| Formula | System | Method | Remark | ¹⁷⁷Hf Fermi contact hyperfine interaction [MHz] | Axial part (A∥ − A_iso)/2 of the ¹⁷⁷Hf hyperfine tensor [MHz] |
|---|---|---|---|---|---|
| monoclinic hafnium oxide | Ir_Hf, charge 0, spin 1/2, about C1 symmetry, nucleus: Hf with 7 O at 2.05 to 2.29 Å, 3.35 Å from the atom with the most spin | DD-PBE0 on HSE06 geometries | hardly checked against measurements for such a metal; the isotropic part lacks core polarization | 12.2 | 0.82 |